r2SCAN+U predicts that K2NiF4-type Rb2MnF4 has a nearest-neighbour Mn–F distance of 2.11 Å and a nearest-neighbour Rb–F distance of 2.78 Å.
DFT-r2SCAN gives barium yttrium copper silicide (BaYCuSi3) (space group Fmmm) a nearest-neighbour Cu–Si distance of 2.30 Å, a shortest Si–Si distance of 2.32 Å, a nearest-neighbour Y–Si distance of 3.12 Å and a nearest-neighbour Ba–Cu distance of 3.27 Å.
DFT-r2SCAN predicts that Ca6CuAu3 intermetallic (space group P2_1/m) has a nearest-neighbour Cu–Au distance of 2.73 Å, a nearest-neighbour Ca–Au distance of 2.93 Å and a nearest-neighbour Ca–Cu distance of 2.96 Å.
DFT-r2SCAN gives strontium niobium oxide (SrNb4O8) (space group Cm) a nearest-neighbour Nb–O distance of 1.94 Å and a nearest-neighbour Sr–O distance of 2.35 Å.
DFT-r2SCAN predicts that ZnPtPuO6 (space group P-31c) has a nearest-neighbour Pt–O distance of 2.01 Å, a nearest-neighbour Pu–O distance of 2.08 Å and a nearest-neighbour Zn–O distance of 2.12 Å.
DFT-r2SCAN predicts that silver chromium titanium sulfide (Ag2Cr2TiS6) (space group P-31m) has a nearest-neighbour Cr–S distance of 2.43 Å, a nearest-neighbour Ti–S distance of 2.43 Å and a nearest-neighbour Ag–S distance of 2.73 Å.
DFT-r2SCAN gives Hf3Ni2CuZn3 (space group P-62m) a nearest-neighbour Cu–Zn distance of 2.45 Å, a nearest-neighbour Ni–Zn distance of 2.58 Å and a nearest-neighbour Hf–Ni distance of 2.66 Å.
r2SCAN+U+rVV10 predicts that sodium vanadium bromide (NaVBr4) (space group P-1) has a nearest-neighbour V–Br distance of 2.51 Å and a nearest-neighbour Na–Br distance of 2.87 Å.
DFT-r2SCAN gives MgCu8In3 (space group P3m1) a shortest Cu–Cu distance of 2.45 Å, a nearest-neighbour Cu–In distance of 2.79 Å and a nearest-neighbour Mg–Cu distance of 2.81 Å.
DFT-r2SCAN predicts that Pd8In2S (space group Immm) has a nearest-neighbour Pd–S distance of 2.29 Å, a nearest-neighbour Pd–In distance of 2.77 Å and a shortest Pd–Pd distance of 2.77 Å.
r2SCAN+rVV10 predicts that thallium protactinium sulfide (TlPaS3) (space group R-3) has a nearest-neighbour Pa–S distance of 2.63 Å and a nearest-neighbour Tl–S distance of 3.08 Å.
r2SCAN+U predicts that francium vanadium oxide (Fr3V3O8) (space group P-3m1) has a nearest-neighbour V–O distance of 1.68 Å and a nearest-neighbour Fr–O distance of 3.08 Å.
r2SCAN+U predicts that cesium uranium plutonium oxide (Cs2U3PuO12) (space group R-3m) has a nearest-neighbour U–O distance of 2.01 Å, a nearest-neighbour Pu–O distance of 2.22 Å and a nearest-neighbour Cs–O distance of 3.46 Å.
r2SCAN+rVV10 gives rubidium lanthanum bismuth telluride (Rb3LaBi2Te6) (space group C2/m) a nearest-neighbour Bi–Te distance of 3.16 Å, a nearest-neighbour La–Te distance of 3.24 Å and a nearest-neighbour Rb–Te distance of 3.60 Å.
DFT-r2SCAN predicts that Y6Mg5Sb (space group Cmmm) has a nearest-neighbour Y–Mg distance of 3.18 Å and a nearest-neighbour Y–Sb distance of 3.25 Å.
r2SCAN+rVV10 predicts that rubidium sodium lead chloride (Rb2NaPbCl5) (space group Cmc2_1) has a nearest-neighbour Na–Cl distance of 2.61 Å, a nearest-neighbour Pb–Cl distance of 2.81 Å and a nearest-neighbour Rb–Cl distance of 3.19 Å.
r2SCAN+U gives lanthanum manganese oxide (La2Mn2O7) (space group Fd-3m) a nearest-neighbour Mn–O distance of 1.96 Å and a nearest-neighbour La–O distance of 2.23 Å.
DFT-r2SCAN gives ordered W0.375Mo0.625 (space group Cmmm) a shortest Mo–Mo distance of 2.73 Å and a nearest-neighbour W–Mo distance of 2.73 Å.
r2SCAN+rVV10 gives barium terbium telluride (BaTb2Te4) (space group Pnma) a nearest-neighbour Tb–Te distance of 3.05 Å and a nearest-neighbour Ba–Te distance of 3.53 Å.
r2SCAN+U gives barium scandium molybdenum oxide (Ba3ScMo2O9) (space group Cm) a nearest-neighbour Mo–O distance of 1.91 Å, a nearest-neighbour Sc–O distance of 2.02 Å and a nearest-neighbour Ba–O distance of 2.86 Å.
r2SCAN+U gives Ca2VO3 (space group Immm) a nearest-neighbour V–O distance of 2.22 Å and a nearest-neighbour Ca–O distance of 2.30 Å.
r2SCAN+U predicts that cesium plutonium chloride (Cs3Pu2Cl9) (space group R-3c) has a nearest-neighbour Pu–Cl distance of 2.65 Å and a nearest-neighbour Cs–Cl distance of 3.70 Å.
r2SCAN+U predicts that indium aluminum chromium fluoride (InAlCrF6) (space group C2) has a nearest-neighbour Al–F distance of 1.78 Å, a nearest-neighbour Cr–F distance of 2.00 Å and a nearest-neighbour In–F distance of 2.58 Å.
DFT-r2SCAN predicts that barium hafnium copper arsenide (BaHfCuAs3) (space group Cmcm) has a nearest-neighbour Cu–As distance of 2.40 Å, a nearest-neighbour Hf–As distance of 2.70 Å and a nearest-neighbour Ba–As distance of 3.19 Å.